{"compound": "monoclinic hafnium dioxide", "space_group": "P2_1/c", "system": "B in an interstitial position, charge 0, spin 1/2, about C1 symmetry, nucleus: Hf with 7 O at 2.04 to 2.23 Å, 2.97 Å from the atom with the most spin", "method": "HSE06 hybrid DFT", "remark": "hardly checked against measurements for such a metal; this charge is never the stable one; the orbital term is left out, and may be large; the isotropic part lacks core polarization", "smallest-magnitude principal value of the ¹⁷⁷Hf hyperfine tensor [MHz]": 24.2, "intermediate-magnitude principal value of the ¹⁷⁷Hf hyperfine tensor [MHz]": 24.3, "¹⁷⁷Hf A-tensor eigenvalue of largest magnitude [MHz]": 28.2}